First-principles data

Ni3Hf3Sb4 (space group I-43d) was studied in r²SCAN, where its E_form equals -0.60 eV per atom.
CsFeAl2F9 (space group C2/c) was studied in r²SCAN, where its E_form equals -3.44 eV per atom.
SnN2 (space group P-6m2) was studied in r²SCAN, where its E_form equals 0.75 eV per atom.
CoBe3S4 (space group I-42m) was studied in r²SCAN, where its E_form equals -1.01 eV per atom.
Within r²SCANh, GaSiSb (space group P41212) is found to have an E_form of -0.03 eV per atom.
Bi8Sm (space group P-3m1) was studied in r²SCAN+rVV10, where its E_form equals -0.08 eV per atom.
Be4Hf3C5 (space group R-3m) was studied in r²SCAN, where its E_form equals -0.47 eV per atom.
Within r²SCAN, layered perovskite RuSr2O4 is found to have an E_form of -2.35 eV per atom.